First-principles data

rVV10 run on SnBiSbTe4 [R3m], sheet, 1 layer (remark: doubtful) finished: ionization potential (IP) = 5.2 eV
PBE+D4 run on KAgSb₂S₄ [C2, No. 5], (100) facet, t_film = 13.6 Å finished: ionization potential (IP) = 4.9 eV
GGA-PBE run on Bi2As4Se2Te7, sheet (remark: doubtful) finished: ionization potential (IP) = 5.2 eV
GGA-PBEsol run on Rb₂PdC₂ [P3̄m1, No. 164], (112̄0) facet, t_film = 5.3 Å finished: ionization potential (IP) = 1.6 eV
PBEsol+D3(BJ) run on chalcopyrite CdSnAs₂, (110) facet, t_film = 6.5 Å finished: ionization potential (IP) = 5.0 eV
DFT-LDA run on ordered Ga₀.₅Al₀.₅Sb₀.₅As₀.₅ [R3m, No. 160], (112̄0) facet, t_film = 6.3 Å finished: ionization potential (IP) = 5.1 eV
r2SCAN+rVV10 run on InGaS2 [P-3m1], sheet, 1 layer (remark: doubtful) finished: ionization potential (IP) = 6.4 eV
HSE06 hybrid DFT run on Al₂AsBi [R3m, No. 160], (112̄0) facet, t_film = 8.6 Å finished: ionization potential (IP) = 5.0 eV
GGA-PBEsol run on t-ZrO₂, (100) facet, t_film = 7.2 Å (remark: doubtful: the cells may differ in a second way, such as a distortion that only some of them made, so their differences needn't come from the stated change) finished: ionization potential (IP) = 6.1 eV
GGA-PBE run on ordered InP₀.₅As₀.₂₅Sb₀.₂₅ [Cm, No. 8], (010) facet, t_film = 10.9 Å finished: ionization potential (IP) = 4.9 eV
GGA-PBEsol run on gamma-P₃N₅ [Imm2, No. 44], (100) facet, t_film = 5.2 Å finished: ionization potential (IP) = 6.7 eV
r2SCAN+D3(BJ) run on In2SeS [Cm], sheet, 2 layers finished: ionization potential (IP) = 5.8 eV